First-principles data

According to HSE06+rVV10 on r2SCAN+rVV10 geometries, one Ta atom on free-standing monolayer h-BN with a six-atom hole (one ring) whose 6 rim atoms each carry one H (remark: not checked against measurements; leaving the opening costs more; a lower state that displaces an atom of the sheet isn't counted) has a penetration barrier through the sheet from the most stable site of 0.25 eV.
At the B3LYP-D4/C-PCM level, the second intermediate in the aqueous cleavage of the Si-N bond of Si(OH)3-NHSiH3 (a cluster model of silicon nitride) by HO2⁻ (keeping its O-O bond) (3 further explicit waters, etchant at 1 mol/L, associative path; at this point: adduct) shows a silicon–nitrogen separation along the bond to the leaving group of 2.051 angstrom.
According to optB88-vdW//rev-vdW-DF2, C2 on CsCl-structured RuSi(110), mixed Ru/Si termination (remark: the same calculation in rev-vdW-DF2 missed its lab check) has a formation energy relative to CH<sub>4</sub>(g) and H<sub>2</sub>(g) of 4.23 eV.
According to optB88-vdW//rev-vdW-DF2, the reaction Ru(EtCp)(dmpd)* + O* → Ru(dmpd)* + cyclo[C(CH2CH3)(O)CHCHCHCH]* on Ru(10-15) (dmpd: 2,4-dimethylpentadienyl) (remark: this method puts whole depositions too far uphill) has a reaction energy with each species adsorbed separately of -0.31 eV.
According to r2SCAN+rVV10, a single Cu adatom on Mo(110) with Ga in a quarter of its top layer (remark: not checked against measurements; the added element's arrangement is assumed) has an activation energy for adatom hopping along the easiest direction of 0.420 eV and an exchange diffusion barrier with a surface atom of 0.949 eV.
At the ωB97M-V//PBE0-D3(BJ) level, gaseous V(CF3)Cl3 shows a ground-state spin multiplicity of 2.
At the r2SCAN+rVV10 on rescaled r2SCAN geometries level, N at a vacancy trap site in aluminium (Al) (space group Fm-3m) (nearest neighbors of N: 4 Al) (remark: not checked against measurements; a site further from the vacancy may bind it more) shows an interstitial N–vacancy binding energy without zero-point correction (positive = attractive) of -0.01 eV and a N–vacancy binding energy (relative to interstitial N, positive for attraction, with r2SCAN ZPE correction) of -0.01 eV.
According to transition-state theory on optB88-vdW//r2SCAN+rVV10, the reaction N-H* + Si2H6 → N-SiH3* + SiH4 on amorphous Si3N4 with 4.3 NH2 and 4.3 NH per nm² (1.16 nm² cell, gas at 10 Pa) (remark: r2SCAN+rVV10 missed its lab check on sticking probabilities; a lower path may exist; its edge-sharing tetrahedra may be unusually reactive; one patch of a glass that a learned potential made; the slab has a lower form; with estimated vibrations) has an Arrhenius activation energy referenced to the adsorbed state at 250 °C of 1.33 eV, a lg(k/s⁻¹) for the reaction starting from the adsorbed state, 250 °C of -0.1, a log10 of the reverse rate constant in s⁻¹ at 250 °C of -5.4 and a log10 of the reaction probability per surface collision at 250 °C of -11.4.
According to ωB97M-V//ωB97X-D3(BJ), the protonolysis reaction GaF<sub>3</sub>(g) + HI(g) → GaF<sub>2</sub>I(g) + HF(g) has a ΔH of reaction at 298 K of -48.2 kJ/mol, a Gibbs free energy of reaction at 100 °C and 1 bar of -50.4 kJ/mol, a Gibbs free energy of reaction at 200 °C and 1 bar of -51.0 kJ/mol, a Gibbs free energy of reaction at 300 °C and 1 bar of -51.5 kJ/mol and a Gibbs free energy of reaction at 400 °C and 1 bar of -52.0 kJ/mol.
According to PBEsol on r2SCAN geometries, Ti migration by the vacancy mechanism in Mo2N (space group I41/amd) (on Mo's site, paired with a vacancy of Mo) (remark: the same calculation in r2SCAN missed its lab check; the host's order may not be its lowest; the perfect host can distort, which makes this less sure; may not be converged with the cell's size; a lower path may be missing) has an activation energy for diffusion with a frozen-in vacancy concentration of 2.88 eV.
According to r2SCAN molecular dynamics, the recoil ejection of SiCl from the surface of H-terminated Si(111) (initially one H per surface Si) with 7.8 H atoms per nm² replaced by Cl (one run with SiCl recoiling as a unit at an initial 8.435 eV along the outward normal, bound to the surface by 3 Si–Si bonds, its Si starting 2.06 Å below the uppermost atom, 1.15 nm² supercell at 0 K) has a magnetization integrated over the atomic spheres of the SiCl at 10.16 fs of 0.00 μ_B, a magnetization integrated over the atomic spheres of the SiCl at 21.43 fs of 0.00 μ_B, a magnetization integrated over the atomic spheres of the SiCl at 36.61 fs of 0.00 μ_B, a magnetization integrated over the atomic spheres of the SiCl at 53.55 fs of 0.15 μ_B, a magnetization integrated over the atomic spheres of the SiCl at 78.44 fs of 0.10 μ_B and a magnetization integrated over the atomic spheres of the SiCl at 106.33 fs of 0.12 μ_B.
At the r2SCAN + Boltzmann transport with a constant relaxation time level, CaIn<sub>2</sub> (space group P6<sub>3</sub>/mmc) (r2SCAN-relaxed structure) (remark: this method missed its lab check on Hall coefficients for a constant mean free path; the mean Hall coefficient's sign depends on the scattering that is assumed; so anisotropic that a polycrystal's value can lie far from the mean) shows an ordinary Hall coefficient R<sub>0</sub> at 295 K in a weak field parallel to a (negative for electron-like carriers) of 52.8 ×10⁻¹⁰ m³/C, a 295 K low-field ordinary Hall coefficient (B along c, electrons negative, holes positive) of 20.0 ×10⁻¹⁰ m³/C and a direction-averaged initial slope dρ_H/dB of the ordinary Hall resistivity at 295 K (negative if electron-like) of 41.8 ×10⁻¹⁰ m³/C.